Computed values

1. BaHfNbO₆Pb in No. 216: DFT-HSE06 (remark: doubtful: it includes the strain energy of another functional's geometry) ΔE_mix vs. Fm3̄m Ba₂HfNbO₆ and Fm3̄m Pb₂HfNbO₆ 1.141 meV/atom